According to r²SCAN+SOC, trigonal ScHf3N2S2 (P3m1) has an atomic volume of 14.3 Å^3/atom.